Calculated properties

At the LAK on r2SCAN geometries level, an H atom (neighbours Zn at 1.64 Å (which has 3 O), In at 1.86 Å (5 O); nearest O at 2.56 and 2.61 Å) at interstitial H (charge -1; as H on metal; nearest metals Zn at 1.6 Å, In at 1.9 Å, In at 2.8 Å, Ga at 3.1 Å and In at 3.4 Å) in amorphous indium gallium zinc oxide with an atomic ratio of In:Ga:Zn = 3:2:1 (remark: such values missed their lab check, which had only other elements; a learned potential made the glass; usually not the lowest form at this charge; includes a lasting rearrangement of the glass) shows a ²H quadrupolar coupling constant (C_Q) of 0.088 MHz and an electric field gradient asymmetry parameter of 0.11.